With DFT-PBE, we obtain for ScNbO4 [P-4m2] (at 2 gigapascals) a change in volume of -1.215 %. Calculations on a sheet of Bi2S3 (+6% uniaxial strain along a shortest lattice vector, other dimensions held) with DFT (LDA) yield an electron affinity of 5.94 eV. With DFT (LDA), we obtain for HfTaNb2N4 [Pmm2] (-0.5% biaxial strain in the (001) plane) a calculated band gap of 0.00 eV. Calculations on Y2Sc3In2N7 [Imm2] with PET-MAD-S 1.6+D3(BJ) (machine-learned potential) yield an energy of formation of -1.55 eV/atom. With DFT-PBEsol, we obtain for AlSb [P4/mmm] (fixed GaSb cell) a density of states within about 0.2 eV of the Fermi level of 0.495 states/eV per atom. With DFT-PBEsol, we obtain for an ultrathin sheet of ScSnSbS4 (remark: doubtful) an electron affinity of 4.31 eV. Calculations on CaCdAsI [Pmm2] (on the lattice of CaMgAsI) with WC (remark: doubtful) yield a hole mass (harmonic mean over directions) of 1.671 m_e. Calculations on ScAl5N6 [R3] with DFT-PBEsol yield a bulk modulus of 186 GPa. With TPSS, we obtain for Cu3In2AlO6 [C2/m] a mean electron mass of 0.50 m_e. With MACE-MPA-0 (machine-learned potential), we obtain for SrBaHf2O6 [Fm-3m] a longitudinal speed of sound in a polycrystal of 6.158 km/s, a transverse speed of sound in a polycrystal of 3.569 km/s and an elastic Debye temperature of 483.2 K. Calculations on ZrCo6Ge3Si3 [P-6m2] (at 6 gigapascals) with PET-OMAD-S (machine-learned potential) yield a volume of 11.9 Å³/atom. Calculations on In2PAs [Pm] (-0.5% equibiaxial strain in (001)) with DFT-PBEsol yield an energy relative to the unstrained cell of 0.551 meV/atom and a mean in-plane stress, positive in tension of -0.644 GPa. Calculations on BaSrPCl [P4/mmm] with PET-OMat-S (machine-learned potential) yield an elastic constant C44 of 14.38 GPa, a Poisson's ratio (Hill average) of 0.252, a longitudinal speed of sound in a polycrystal of 4.087 km/s, a transverse speed of sound in a polycrystal of 2.354 km/s and an elastic Debye temperature of 244.6 K. Calculations on rock-salt HfN [Fm-3m] (-1.6% biaxial strain in the (001) plane) with PET-OMat-S (machine-learned potential) yield a lowest optical phonon at the zone centre (negative if imaginary) of 457.8 cm⁻¹. With DFT-PBE, we obtain for Sn2SbIn [Fm-3m] (remark: doubtful) a density of states within about 0.2 eV of the Fermi level of 0.680 states/eV per atom and a mean Fermi velocity of 8.840 10⁵ m/s. Calculations on SnSiO4 [Cmmm] (shear strain of +6.75% between the [001] and [010] directions) with DFT-PBEsol yield a mean electron mass of 0.27 m_e. With DFT-PBE, we obtain for Pd3Ru2PtSi3 [Amm2] (+2% equibiaxial strain in (001)) a volume of 14.7 Å³/atom. With SCAN, we obtain for NdNiO3 [Pm-3m] (remark: not the ground state) a net moment of 0.00 μB/atom. Calculations on 2H-CrSe2 (-1% equibiaxial strain in (0001)) with r2SCAN+rVV10 yield a volume of 18.7 Å³/atom. With DFT-PBE, we obtain for PbHg3SeTe3 [P4/mmm] (at 6 gigapascals) a density of states within about 0.2 eV of the Fermi level of 0.383 states/eV per atom. With DFT-PBE, we obtain for Sr2HfZrO6 [Amm2] a volume of 14.4 Å³/atom. With DFT-PBE, we obtain for MgHfTa2O8 [C2] a volume of 11.3 Å³/atom. With DFT-PBEsol, we obtain for TiSiO4 [P2] (uniaxial [010] strain of +1.6%) a volume of 16.1 Å³/atom. With DFT-r2SCAN, we obtain for an ultrathin sheet of ReNbS2Te2 (+1.2% equibiaxial in-plane strain) (remark: doubtful) an electron affinity of 3.70 eV.